Simulation summary

Tl3InBrCl3 in R3m
functional: r2SCAN+rVV10
formation energy per atom: -1.08 eV per atom

rubidium hexafluorotantalate(V) in R-3, rhombohedral
functional: DFT-r2SCAN
formation energy per atom: -3.51 eV per atom

V2Tl2Cs2O7 in R-3m, rhombohedral
functional: DFT-r2SCAN
formation energy per atom: -2.18 eV per atom

HgPb2Br2F2 in I4/mmm, tetragonal
functional: HSE06+D3
formation energy per atom: -1.42 eV per atom

Ag3O in P63/mcm, hexagonal
functional: DFT-r2SCAN
formation energy per atom: 0.06 eV per atom

ScY3CaSi3 in P-31m, trigonal
functional: DFT-r2SCAN
formation energy per atom: -0.73 eV per atom

NH4LiCl2 in Pna21, orthorhombic
functional: DFT-PBEsol
formation energy per atom: -0.99 eV per atom

BiFr3Br6 in P42/m, tetragonal
functional: r2SCAN+rVV10
formation energy per atom: -1.59 eV per atom

BeNa2SbH in R3m, rhombohedral
functional: DFT-r2SCAN
formation energy per atom: -0.29 eV per atom

half-Heusler CdLiAs
functional: DFT-r2SCAN
formation energy per atom: -0.59 eV per atom

Pt7Sn3Se12 in P3m1
functional: DFT-HSE06
formation energy per atom: -0.53 eV per atom

TaDyPb2O6 in R3, rhombohedral
functional: DFT-r2SCAN
formation energy per atom: -2.60 eV per atom